Pd₃AuSn₂ (P-3m1) by revPBE => density of states within about 0.4 eV of the Fermi level 0.358 states/eV per atom
Ge₃Sn (P3m1), Al_Ge (next to 1 Ge and 3 Sn), 1 in 27 by DFT-PBEsol => density of states within about 0.4 eV of the Fermi level 0.134 states/eV per atom